Calculated properties

| crystal | symmetry | case | theory | remark | result |
|---|---|---|---|---|---|
| alpha-quartz SiO2 | P3221 | Zr on Si's site next to interstitial O | DFT-HSE06 | - | E_bind for Zr_{Si}^× + O_{i}^• + h⁺ -> (Zr_{Si}-O_{i})^•• (energy cost of separating the pair) 1.78 eV; E_bind for Zr_{Si}^× + O_{i}^• -> (Zr_{Si}-O_{i})^• (energy cost of separating the pair) 0.87 eV; E_bind for Zr_{Si}^× + O_{i}^× -> (Zr_{Si}-O_{i})^× (energy cost of separating the pair) 0.39 eV; E_bind for Zr_{Si}^× + O_{i}′ -> (Zr_{Si}-O_{i})′ (energy cost of separating the pair) 0.83 eV; E_bind for Zr_{Si}^× + O_{i}′′ -> (Zr_{Si}-O_{i})′′ (energy cost of separating the pair) 1.13 eV |
| 4H-CSi | - | complex of an oxygen interstitial and antisite carbon on the silicon sublattice (O_{i}–C_{Si}) | DFT-r2SCAN | C_Si–O_i(+1) can rearrange into a lower defect; C_Si–O_i can rearrange into a lower defect | E_bind for C_{Si}^× + O_{i}^• -> (C_{Si}-O_{i})^• (energy cost of separating the pair) 1.66 eV |
| fluorite CaF2 | - | complex of an oxygen-on-fluorine substitution and a sodium-on-calcium substitution (O_{F}–Na_{Ca}) | PBE0 | the host may rearrange around Na_Ca–O_F(+1); the host may rearrange around O_F(+1) | E_bind for Na_{Ca}^× + O_{F}^• -> (Na_{Ca}-O_{F})^• (energy cost of separating the pair) 1.50 eV |
| cubic InP | F-43m, cubic | complex of a hydrogen interstitial and a sulfur-on-phosphorus substitution (H_{i}–S_{P}) | DFT-r2SCAN | - | E_bind for S_{P}^• + H_{i}^• -> (S_{P}-H_{i})^•• (energy cost of separating the pair) -0.40 eV; E_bind for S_{P}^• + H_{i}′ -> (S_{P}-H_{i})^× (energy cost of separating the pair) 0.59 eV |